Simulation summary

Calculations on BaPdSn in P21/c with r2SCAN meta-GGA yield a mean Bader basin volume (Ba) of 28.8 Å³, a mean Bader basin volume (Pd) of 26.9 Å³ and a mean Bader basin volume (Sn) of 32.1 Å³.
Calculations on YScZn2Sn2 in P63/mmc with r2SCAN meta-GGA yield a mean Bader basin volume (Y) of 17.6 Å³, a mean Bader basin volume (Sc) of 12.4 Å³, a mean Bader basin volume (Zn) of 18.4 Å³ and a mean Bader basin volume (Sn) of 32.3 Å³.
Calculations on monoclinic Ca2CrReO6 in No. 14 with r2SCAN+U yield a mean Bader basin volume (Ca) of 11.2 Å³, a mean Bader basin volume (Cr) of 7.5 Å³, a mean Bader basin volume (Re) of 10.1 Å³ and a mean Bader basin volume (O) of 12.0 Å³.
With r2SCAN+rVV10, we obtain for Zr2GaTe in Cmcm a mean Bader basin volume (Zr) of 17.2 Å³, a mean Bader basin volume (Ga) of 20.5 Å³ and a mean Bader basin volume (Te) of 33.8 Å³.